Calculated properties

PBEsol predicts that Co3Sr2O5 (No. 71) has a density of states within about 0.2 eV of the Fermi level of 0.886 states/eV per atom, a spin polarisation near the Fermi level of -71.55 % and a largest spin moment on one atom of 2.172 μB.

HSE06 predicts that GaW4GeC2 (No. 187) (using the V4GaGeC2 cell parameters) has a density of states within about 0.2 eV of the Fermi level of 0.384 states/eV per atom.

optB86b-vdW gives RhPdBaGe2 (No. 119) (using the BaCoRhGe2 cell parameters) a density of states within about 0.2 eV of the Fermi level of 0.658 states/eV per atom.

LDA gives Nb4N5 (No. 87) a density of states within about 0.2 eV of the Fermi level of 0.218 states/eV per atom.

MS-PBEl predicts that Fe4HfSi3 (P4/mmm) (-3% biaxial strain in the (001) plane) (remark: doubtful: the average over energy may be far from the value at the Fermi level itself, and can even change the other way) has a density of states within about 0.2 eV of the Fermi level of 0.279 states/eV per atom.

HSE06 predicts that AlNiTa4 (No. 97) (using the Zr4NiAl cell parameters) has a density of states within about 0.2 eV of the Fermi level of 0.668 states/eV per atom.

TASK predicts that Cu5W (No. 155) (using the WPt5 cell parameters) (remark: doubtful: the cells may be in different spin or electronic states, so their differences needn't come from the stated change) has a density of states within about 0.2 eV of the Fermi level of 0.559 states/eV per atom.

LDA gives L21 AlRu2Nb (+1.5% axial strain in the [111] direction) a density of states within about 0.2 eV of the Fermi level of 0.079 states/eV per atom.

optB88-vdW predicts that W2ZrTa3 (No. 123) (using the Ta3NbW2 cell parameters) has a density of states within about 0.2 eV of the Fermi level of 0.968 states/eV per atom.

r2SCAN predicts that PtPd2ReO6 (No. 65) has a density of states within about 0.2 eV of the Fermi level of 0.580 states/eV per atom.

HSE06 gives PtRu2 (No. 155) a density of states within about 0.2 eV of the Fermi level of 0.766 states/eV per atom.

r2SCAN gives ZnAu3 (No. 194) a density of states within about 0.2 eV of the Fermi level of 0.275 states/eV per atom.

LDA (VWN) predicts that Rh2RuTi (No. 123) has a density of states within about 0.2 eV of the Fermi level of 1.085 states/eV per atom and a mean Fermi velocity of 3.916 10⁵ m/s.

LDA predicts that Pt2Ru4NbTa (No. 139) has a density of states within about 0.2 eV of the Fermi level of 0.813 states/eV per atom.

optB88-vdW predicts that TiAlSi (P-62m) has a density of states within about 0.2 eV of the Fermi level of 0.834 states/eV per atom.

HSE06 predicts that RhVNb2 (No. 123) (+3% biaxial strain parallel to (001)) has a density of states within about 0.2 eV of the Fermi level of 0.600 states/eV per atom, a mean Fermi velocity of 3.855 10⁵ m/s, an energy relative to the unstrained cell of 32.44 meV/atom and a mean in-plane stress, positive in tension of 10.70 GPa.

r2SCAN predicts that NbRh (P4/mmm) (+3.6% shear strain between [100] and [001]) has a density of states within about 0.2 eV of the Fermi level of 0.790 states/eV per atom, a mean Fermi velocity of 6.259 10⁵ m/s, an energy relative to the unstrained cell of 6.700 meV/atom and a shear stress of 3.806 GPa.

r2SCAN gives Y2La2Ge2O (No. 139) (remark: doubtful: the average over energy may be far from the value at the Fermi level itself, and can even change the other way) a density of states within about 0.2 eV of the Fermi level of 0.961 states/eV per atom.

LDA gives MnFeB2 (Amm2) a density of states within about 0.2 eV of the Fermi level of 0.680 states/eV per atom, a mean Fermi velocity of 2.661 10⁵ m/s, a spin polarisation near the Fermi level of -14.64 % and a largest spin moment on one atom of 1.717 μB.

WC predicts that AlZnCa (No. 216) has a density of states within about 0.2 eV of the Fermi level of 0.966 states/eV per atom and a mean Fermi velocity of 3.213 10⁵ m/s.

HSE06 predicts that Pt5NiTi (No. 123) has a density of states within about 0.2 eV of the Fermi level of 0.434 states/eV per atom, a spin polarisation near the Fermi level of -32.86 % and a largest spin moment on one atom of 1.422 μB.

rVV10 gives VMoSe3Te (P3m1) a density of states within about 0.2 eV of the Fermi level of 0.299 states/eV per atom, a spin polarisation near the Fermi level of -63.75 %, a shear modulus (Hill average) of 25.31 GPa, a Young's modulus (Hill average) of 63.82 GPa, an elastic constant C11 of 133.3 GPa and an elastic constant C12 of 37.54 GPa.

HSE06 predicts that PdTi5 (No. 65) (+2% axial strain in the [100] direction) has a density of states within about 0.2 eV of the Fermi level of 0.868 states/eV per atom, an energy relative to the unstrained cell of 2.498 meV/atom and a uniaxial stress, positive in tension of 2.753 GPa.

r2SCAN gives AlAg4 (No. 71) a density of states within about 0.2 eV of the Fermi level of 0.232 states/eV per atom.